Simulation summary

monoclinic Lu2Be2O5 [C2/c] | HSE06 hybrid DFT | net moment 0.00 μB per atom
monoclinic ZrI4 (zirconium(IV) iodide) [C2/c] | r2SCAN+rVV10 | net moment 0.00 μB per atom
ZrRh3B2 [P6/mmm] | DFT (PBE) | net moment 0.00 μB per atom
cubic Ti2TcIn [Fm-3m] | r2SCAN meta-GGA | net moment 0.00 μB per atom
rhombohedral GaPSO7 [R3] | r2SCAN0 | net moment 0.00 μB per atom
orthorhombic ZrIBr [Pmn2_1] | r2SCAN+rVV10 | net moment 0.00 μB per atom
K2LiFe3Se4 [C2/c] | r2SCAN meta-GGA | net moment 0.00 μB per atom
Mo2Co3Si [P63/mmc] | r2SCAN meta-GGA (remark: the magnetic order is undecided) | net moment 0.11 μB per atom
orthorhombic Ba2FeMoO6 (barium iron molybdenum oxide) [Cmcm] | r2SCAN meta-GGA | net moment 0.00 μB per atom [measured: Ba2FeMoO6 (double perovskite, Fm-3m): saturation moment per atom 0.3 μB (polycrystal, high-field value, low temperature, SQUID magnetometry)]
Y2Hf5O13 [C2] | DFT (PBE) | net moment 0.00 μB per atom
tetragonal Ca2InGa2 [P4/mbm] | DFT (PBE) | net moment 0.00 μB per atom
triclinic IrSiB2P5 [P1] | DFT (PBE) | net moment 0.00 μB per atom